| crystal | system | method | remark | E$_{IS}$ − E(DB⁰) − E(H$_2$, gas) [eV] | E$_{TS}$ relative to neutral DB + H$_2$(g) [eV] | relative energy of the final state (zero: separated neutral dangling bond and H$_2$ gas molecule) [eV] |
|---|---|---|---|---|---|---|
| HfO2/SiO2 on Si(110) | Si dangling bond (backed by three Si, a centre of the Pb family) near the interface, 0.6 Å into the Si from interface 4, the lower (110) face of Si against SiO2, total charge 0, reaction: Si• + H2 → Si-H + H | RPBE | one path at one site in one model; the released atom ends up bonded, not free; the same calculation in HSE06 missed its lab check | 0.28 | 1.11 | 0.58 |